Computed values

Task: estimate the DFT (PBEsol) result for Cd3Zn3S2Se4 (Pm).
Answer: formation energy per atom -0.62 eV per atom

Q: What does DFT (PBEsol) give for neutral antisite Mg on the Zn sublattice (MgZn) (site 1 of 2) in tetragonal ordered Mg0.5Zn0.5O (P-421m) (32 atoms per supercell, pure elements as reference)?
A: The formation energy E_f is -2.29 eV.

Q: What does DFT (PBEsol) give for tetragonal TaWMo5 (I4mm)?
A: The density of states within about 0.4 eV of the Fermi energy is 0.496 states/eV per atom.

Q: What does DFT (PBEsol) give for a neutral Si vacancy defect (VSi) (9-fold site) in hexagonal LaNi6Si4 (P-6m2) (33 atoms/cell)?
A: The density of states within about 0.4 eV of the Fermi energy is 0.572 states/eV per atom.

Q: What does mBEEF give for tetragonal Ti2FePt2CuAl2 (P-4m2)?
A: The density of states within about 0.4 eV of the Fermi energy is 0.452 states/eV per atom, the spin polarisation near the Fermi level is 19.51 % and the highest spin magnetic moment among all atomic sites is 1.866 μB.

Task: estimate the DFT (PBEsol) result for monoclinic Na3VF6 (P21/c).
Answer: highest spin magnetic moment among all atomic sites 1.602 μB

Q: What does AM05 give for tetragonal W2Co (I4/mcm)?
A: The calculated Eg is 0.00 eV.

Q: What does hybrid DFT (HSE06) give for the (110) surface plane of monoclinic MnCoPt2Ni2 (P2/m) (13.7 Å thick film)?
A: The calculated Eg is 0.00 eV.

Task: estimate the DFT (PBEsol) result for rhombohedral HfZr2NbN4 (R3m).
Answer: volume per atom 11.4 A^3/atom

Q: What does rev-vdW-DF2 give for a neutral S vacancy defect (VS) in trigonal Pt3TeSSe4 (P3m1) (36 atoms/cell)?
A: The density of states within about 0.4 eV of the Fermi energy is 0.281 states/eV per atom.

Task: estimate the DFT (PBEsol) result for the (11-20) surface plane of rhombohedral PtFeO2 (R-3m) (8.3 Å thick film).
Answer: density of states within about 0.2 eV of the Fermi energy 0.844 states/eV per atom, spin polarisation near the Fermi level -22.91 % and highest spin magnetic moment among all atomic sites 2.813 μB

Task: estimate the DFT (r2SCAN) result for monoclinic Sc2Nb2Fe2Si3Ge (Cm).
Answer: volume per atom 15.4 A^3/atom

Task: estimate the DFT (r2SCAN) result for the (100) surface plane of cubic Rb2MnHgCl6 (Fm-3m) (14.4 Å thick film) (remark: not the ground state).
Answer: net spin moment 0.50 Bohr magnetons per atom

Task: estimate the DFT (r2SCAN) result for a neutral Si vacancy defect (VSi) in hexagonal La2Cu3Si (P63/mmc) (36 atoms per supercell, pure elements as reference).
Answer: formation energy E_f 2.66 eV

Q: What does DFT (r2SCAN) give for the (101) surface plane of tetragonal MgPd5Ag4 (P4/mmm) (12.3 Å thick film) (remark: doubtful)?
A: The work function is 4.41 eV.

Task: estimate the DFT (LDA) result for NiAu2Sb6 (P-31m).
Answer: density of states within about 0.4 eV of the Fermi energy 0.441 states/eV per atom